First-principles data

amorphous-phase As2Se3, reaction As-Se + HCl → As-Cl + H-Se of one molecule with one As-Se bond, at one 2.4 Å bond picked as typical, with the attacked As bonded to 3 Se, and the leaving Se to 1 Se and 1 As at an angle of 97° to the bond by r²SCAN+rVV10 (remark: a learned potential made the glass; other bonds change too; the highest of 2 saddles; includes a lasting rearrangement of the glass) -> zero-point correction to the transition-state energy (relative to the free gas and the empty glass) 0.02 eV
H elimination from adsorbed cyclo[CH(SiH3)CHCHCHCH] to cyclo[CH(SiH2)CHCHCHCH]* and H* on the NiSi(010) surface terminated by both Ni and Si (axes b < a < c) by r²SCAN+rVV10//rev-vdW-DF2 (remark: the same calculation in rev-vdW-DF2 missed its lab check) -> activation barrier from the adsorbed reactant 0.12 eV, energy of the transition state relative to the gas-phase reactant -3.07 eV
cubic ZnSe, indium–lithium defect pair (In_Zn–Li_Zn), defect charge of 0 by DFT-r2SCAN -> Bader charge of Se (one atom 1.5 Å from the defect's centre) -0.86 e, Bader charge of Se (mean over 2 atoms 3.2 Å from the defect's centre) -0.90 e, Bader charge of Se (mean over 2 atoms 3.3 Å from the defect's centre) -0.79 e, Bader charge of Se (one atom 4.2 Å from the defect's centre) -0.90 e, Bader charge of Se (one atom 4.4 Å from the defect's centre) -0.79 e, Bader charge of Zn (mean over 2 atoms 4.5 Å from the defect's centre) 0.80 e
Si(110), with one H on each top Si atom, etch step (*Si)(*SiH)Si(OH)2 + H2O(g) + H2O(g) → (*Si)Si(OH)3 + *SiH2 + H2O(g) (H2O breaking the Si-Si chain bond, with a second H2O as the proton's relay; once the site has reacted with 1 H2O), 1.25 nm² cell by RPBE//r²SCAN+rVV10 (remark: not checked against measurements) -> co-adsorption energy of both molecules before reaction (negative if bound) -0.41 eV, reaction energy (from the separated reactants to the separated products) 0.44 eV, reaction energy (from the separated reactants to the adsorbed products, before desorption) 0.54 eV, desorption energy of the gaseous product -0.10 eV
Q³ α-cristobalite SiO2(101) surface (4.9 SiOH nm⁻²), band of the O-H stretch of weakly hydrogen-bonded OH bonded to Hf and Si (one mode per cell) at the reacting site after the step O-HfCl3* + H2Se → O-HfCl2(SeH)* + HCl (earlier: HfCl4 binds at O-H and loses Cl as HCl), cell area 1.6 nm² by rev-vdW-DF2 (remark: such values missed their lab check in r2SCAN+rVV10; the product may have lower forms) -> harmonic wavenumber 3421 cm-1
the reactant complex of the gas-phase abstraction Co(Me-amd)2 + CH3 → Co(CH3NC(CH2)NCH3)(Me-amd) + CH4, quintet; Me-amd: N,N'-dimethylacetamidinate by ωB97M-V//ωB97X-D3(BJ) (remark: not checked against measurements) -> enthalpy at 298 K relative to the separated reactants -8.1 kJ/mol
amorphous-phase La2Si2O7, reaction La-O + H2 → La-H + H-O of one molecule with one La-O bond, for one 2.53 Å bond chosen as representative, with 8 O around the La under attack and 4 La around the leaving O, at 93°, 103° and 111° to the bond by transition-state theory on r²SCAN+rVV10 (remark: not checked against measurements; a learned potential made the glass; other bonds change too; no tunnelling or back reaction) -> log10 of the prefactor in s⁻¹ (including the zero-point term, 25 °C) 12.5, log10 of the prefactor in s⁻¹ (including the zero-point term, 400 °C) 12.7, log10 of the prefactor in s⁻¹ (including the zero-point term, 900 °C) 12.7
the reaction Ni(tmeda)Cl2* + Al(CH3)2Cl* → Ni(tmeda)Cl* + Al(CH3)2Cl2* on Al-terminated Ni2Al3(10-11), tmeda: tetramethylethylenediamine by r²SCAN+rVV10//rev-vdW-DF2 (remark: the same calculation in rev-vdW-DF2 missed its lab check; only an estimate, as no saddle converged; further bonds break past the saddle) -> activation barrier from the separately adsorbed reactants 0.40 eV